Computed values

Formula  Symmetry  Case  Method  Remark  Result
Cu  Fm-3m  migration of a substitutional Mo impurity atom into a neighboring V_Cu, 2.53 Å jump with fractional vector 0, 0.5, 0.5  RPBE + a wind-force scattering model  the same calculation in r2SCAN missed its lab check; not relaxed in its magnetic state  wind effective valence times resistivity, K, with the current parallel to the atomic jump (negative sign for a wind force along the electron flow) -776 uOhm cm
a-In-Ga-O (cation ratio In:Ga = 1:1)  -  metal with a share of the trapped electrons at interstitial H (charge -1; with two electrons trapped on metals)  r²SCAN ΔSCF  not checked against measurements; a learned potential made the glass; without the cell's charged background, about 0.2 eV higher per unit of positive charge; some sites may ionize in a larger cell; some sites aren't minima in HSE06; most sites include a lasting rearrangement of the glass; most sites are probably less stable than at charge +1  average In 3d chemical shift at 23 indium sites from the mean indium binding energy in the defect-free film -0.54 eV; lower end of the range of In 3d binding-energy shifts ΔE_b at 23 In sites (zero at the In mean of the film without defects) -0.98 eV; ΔBE(In 3d) relative to the In mean in the defect-free film (max of 23 In sites) -0.08 eV; In 3d XPS binding-energy shift from the element's average in the defect-free film (mean over the 5 sites 3-fold coordinated by O) -0.63 eV; In 3d XPS binding-energy shift from the element's average in the defect-free film (mean over the 9 sites 4-fold coordinated by O) -0.52 eV; In 3d XPS binding-energy shift from the element's average in the defect-free film (mean over the 8 sites 5-fold coordinated by O) -0.52 eV
amorphous InGaZnO4 with a low mass density of 5.24 g cm⁻³  -  O atom (neighbours Zn at 1.88 Å (which has 3 O), Zn at 2.00 Å (4 O), Zn at 2.03 Å (4 O), Zn at 2.06 Å (5 O)), defect-free, quenched sample 5  DFT-r2SCAN  not checked against measurements; a learned potential made the glass  O 1s BE shift (initial state only) vs. mean O BE of the defect-free film 0.30 eV
bixbyite In2O3  -  point defect Si(i), in the lowest form on its migration path  DFT-HSE06  not checked against measurements  lowest eigenvalue of the elastic dipole tensor in charge state +4, with the Fermi level at the VBM (positive for lattice expansion) 24.7 eV; median eigenvalue of P_ij for q = +4 and E_F = E_v (positive = lattice expansion) 27.2 eV; largest principal value of the elastic dipole tensor in charge state +4 with the Fermi level at the VBM (positive for lattice expansion) 31.9 eV
the reaction Si3H8* → SiH3SiH2SiH2* + H* on Si-terminated C54-TiSi2(111) precovered with 10.3 Cl per nm²  -  1.36 nm² cell  RPBE//rev-vdW-DF2  the surface itself rearranges; the layer rearranges into a lower form than its reference; an adsorbed state may be short-lived; the layer has a lower arrangement that the search missed; counts from the reactant's rearranged layer; the top may be too high, as its layer is in a higher form than the reactant's; may include a further rebuilding of the surface  reverse barrier referenced to the products adsorbed separately 1.84 eV
gas-phase reaction [InH2(OH)]2 → 2 InH2(OH)  -  -  r²SCAN-D4//PBE0-D3(BJ)  not checked against measurements  dissociation enthalpy (T = 298 K) 203.1 kJ/mol
bare GaN(10-10)  -  etch step Br2(g) → Br (on 1 Ga) + Br (on 1 N) (Br2 breaking its Br-Br bond), 0.99 nm² cell  r²SCAN+rVV10  -  calculated band gap of the thin slab before the reaction step, including surface states 1.92 eV; calculated HOMO–LUMO gap of the thin slab at the transition state, including surface states 1.84 eV; calculated band gap of the thin slab with adsorbed products, including surface states 1.42 eV
gaseous titanium tetrafluoride (TiF4)  -  F atom (bonded to Ti; one of 4 alike), isolated molecule  r²SCAN+rVV10  -  bonded F–Ti distance 1.75 Å
dissociation of gas-phase TiOF⁺ into TiF⁺ and O  -  -  ωB97M-V//ωB97X-D3(BJ)  not checked against measurements; unsure, as CCSD(T) disagrees  E_diss at 0 K 5.57 eV
a free-standing (110) film of 8 cation layers cut from cubic (Fm-3m) ZrO2  -  bare  r²SCAN+rVV10  not checked against measurements; the film left that phase as it relaxed, and what it became depends on the search; the k-mesh can miss a band edge  energy from the valence band maximum to the vacuum level (average of both surfaces) 5.53 eV; E_vac − E_CBM averaged over both faces 1.83 eV; calculated bandgap energy (counting any surface states) 3.70 eV
dissociative attachment process e + ReO2H → H + ReO2⁻ in the gas phase  -  -  CCSD(T)//ωB97X-D3(BJ)  not checked against measurements; a ground state's spin is unsure  thermochemical onset at 0 K 0.79 eV
otherwise H-covered 4H-SiC(000-1)  -  reaction SiHCl(g) → SiHCl* (addition to dangling bonds; one Si atom bonds to the bare site) at a bare C atom, a neighbouring C bears H, 0.98 nm² cell  RPBE//r²SCAN+rVV10  not checked against measurements  reaction energy ΔE, separated reactants → product -2.20 eV
L1_2 Al3Sc(111)/Cl/L1_2 Al3Sc(111) junction with 11.5 Cl atoms/nm²  -  listed from the bottom up, close-packed rows parallel, the two leads aligned  DFT-r2SCAN  an idealized interface; a lower structure may exist  average Bader charge per Cl atom in the interlayer -0.75 e; d_min(Cl-Al) 2.31 Å; d_min(Cl-Sc) 2.45 Å
zinc- and niobium-codoped wurtzite GaN, with 4.17% and 2.08% of cation sites occupied, respectively  -  stress-free, one quasi-random Ga45Zn2NbN48 cell  DFT-PBEsol  not checked against measurements  squared thickness-mode coupling factor k_t² 1.6 %
H-passivated Si(100)-2×1 with each dimer atom bonded to one H  -  reaction PH2(tBu) → PH(tBu)* + H* (opening one of the surface's Si-Si bonds; PH2(tBu) = (tert-butyl)phosphine), 1.18 nm² cell  optB88-vdW//r²SCAN+rVV10  not checked against measurements  reaction energy from the separated reactants to the adsorbed products -0.66 eV
layered hexagonal (held flat) AlN with compensating vacancies on 4.17% of the cation sites and compensating vacancies on 4.17% of the N sites  -  stress-free, Al46N46 cell  DFT (LDA)  the same calculation in HSE06 missed its lab check  calculated bandgap energy (counting any defect levels) 1.68 eV
the gas-phase reaction Se(NMe2)2 → SeH(NMe2) + MeN=CH2  -  -  ωB97M-V//PBE0-D3(BJ)  not checked against measurements  reaction enthalpy at 298 K 52.8 kJ/mol; ΔG (298 K, 1 bar) 0.0 kJ/mol; ΔG (500 K, 1 bar) -38 kJ/mol; ΔG (700 K, 1 bar) -74 kJ/mol
gas-phase reaction Ta(NEt2)5 + HF → TaF(NEt2)4 + HNEt2  -  -  r²SCAN-D4//PBE0-D3(BJ)  not checked against measurements; the barrier from the reactants' complex may be much higher  one-step enthalpic barrier at 298 K, measured from the isolated reactants -6.8 kJ/mol
NiSi  Pnma  migration of the cobalt interstitial, axes b < a < c  optB86b-vdW on r²SCAN geometries  not checked against measurements  migration energy in the (100) plane 2.33 eV; activation energy for migration in three dimensions 2.60 eV; dissolution energy of Co at the rate-limiting saddle point (reference: bulk cobalt) 2.81 eV; relative energy of the true interstitial configuration, referenced to the most stable configuration with the atom on a host site 0.30 eV; direct interstitial hopping barrier (no intermediate substitutional configuration) 2.46 eV
gaseous MgCl  -  -  ωB97M-V//PBE0-D3(BJ)  -  spin multiplicity of the lowest-energy spin state 2
clean Si(001)-(2×1) surface  -  reaction GeH4(g) → GeH3* + H* (dissociative adsorption; GeH3 goes to the P atom and H to the Si atom) at the two atoms of one dimer (bare Si and bare P), 2.36 nm² cell  RPBE//r²SCAN+rVV10  r2SCAN+rVV10 missed its lab check on barriers  activation energy from the adsorbed state 0.36 eV; ΔE‡ measured from the infinitely separated reactants 0.54 eV; E_a,rev 1.55 eV; ΔE‡_overall, largest rise from any state to a subsequent one 0.54 eV
abstraction reaction InCl3 + SiH3 → InCl2 + SiH3Cl in the gas phase  -  -  transition-state theory with Eckart tunneling on ωB97M-V//ωB97X-D3(BJ)  overstated, as the saddle lies below the reactants  log10 of the high-pressure-limit rate constant (cm³ molecule⁻¹ s⁻¹) at 100 °C -9.6; log10 of the high-pressure-limit rate constant (cm³ molecule⁻¹ s⁻¹) at 200 °C -10.2; log10 of the high-pressure-limit rate constant (cm³ molecule⁻¹ s⁻¹) at 300 °C -10.6; log10 of the high-pressure-limit rate constant (cm³ molecule⁻¹ s⁻¹) at 400 °C -10.9
the gas-phase dissociative electron attachment e⁻ + Ga(Me-amd) → Ga + Me-amd⁻  -  Me-amd: N,N'-dimethylacetamidinato  ωB97M-V//ωB97X-D3(BJ)  not checked against measurements  thermochemical onset at 0 K 1.93 eV
adsorbed H2O on β-Si3N4(0001) terminated with 6.0 F plus 6.0 NH per nm²  -  coverage 0.67 per nm², intact  r²SCAN+rVV10  -  Q_Bader(adsorbate), net 0.03 e; VL shift upon adsorption -0.36 eV